Simulation summary

defect complex of N_O and F near the interface of amorphous HfO2 on amorphous In2O3, depth in a-In2O3 = 5.5 Å, relative to interface 1; HSE (remark: one site in one model; includes a wider rearrangement of the stack; a lower state of another sort isn't counted; an unsure charge correction; not checked against measurements); energy to release F to an interstitial site 5.8 Å into amorphous In2O3, Fermi level at the CBM of amorphous In2O3: 0.37 eV